Computed values

Within PBEsol, the (001) surface of MoCoGe (Pnma) (6.9 Å film) is found to have a D(E) averaged from about 0.2 eV below to about 0.2 eV above E$_F$ of 1.054 states/eV per atom.

Within PBEsol, the (100) facet of Cu$_5$Ge (Cmmm) (film thickness 7.3 Å) is found to have a D(E) averaged from about 0.2 eV below to about 0.2 eV above E$_F$ of 0.325 states/eV per atom.

Within PBEsol, the (11-20) surface of Y4N3 (R-3m) (6.9 Å film) is found to have a D(E) averaged from about 0.2 eV below to about 0.2 eV above E$_F$ of 0.733 states/eV per atom.

The (100) facet of Au$_2$Ag$_{12}$In$_5$ (C2/m) (film thickness 13.1 Å) was studied in PBEsol, where its D(E) averaged from about 0.2 eV below to about 0.2 eV above E$_F$ equals 0.357 states/eV per atom.

The (101) facet of Y$_4$AgZn (P4/mmm) (film thickness 10.2 Å) was studied in HISS, where its D(E) averaged from about 0.2 eV below to about 0.2 eV above E$_F$ equals 0.927 states/eV per atom.

InAl3N2P2 (P3m1) was studied in HSE06, where its D(E) averaged from about 0.2 eV below to about 0.2 eV above E$_F$ equals 0.069 states/eV per atom.

YScPt (P-62m) was studied in SCAN+rVV10, where its D(E) averaged from about 0.2 eV below to about 0.2 eV above E$_F$ equals 1.022 states/eV per atom.

ordered Zr$_{0.5}$Ti$_{0.5}$As (R3m) was studied in BLYP, where its D(E) averaged from about 0.2 eV below to about 0.2 eV above E$_F$ equals 0.329 states/eV per atom and its average v$_F$ equals 2.613 10⁵ m/s.

When Ir2TbSi2 (I, I4/mmm) is measured, the ordered moment is 8.1 μB (for Tb). CaBe2Ge2-type Ir2TbSi2 was studied in MVS, where its D(E) averaged from about 0.2 eV below to about 0.2 eV above E$_F$ equals 0.628 states/eV per atom, its spin polarisation in the vicinity of the Fermi level equals -29.98 % and its maximum site-projected spin moment equals 5.950 μB.

The (110) surface of TiVMoCo (P4mm) (10.6 Å film) was studied in optB86b-vdW, where its D(E) averaged from about 0.2 eV below to about 0.2 eV above E$_F$ equals 1.124 states/eV per atom.

Pt$_5$Au$_4$ (I4/mmm) was studied in r2SCAN, where its D(E) averaged from about 0.2 eV below to about 0.2 eV above E$_F$ equals 0.678 states/eV per atom.

Within LDA, the (101) facet of Zr$_2$Ge (I4/mcm) (film thickness 10.4 Å) is found to have a D(E) averaged from about 0.2 eV below to about 0.2 eV above E$_F$ of 0.814 states/eV per atom.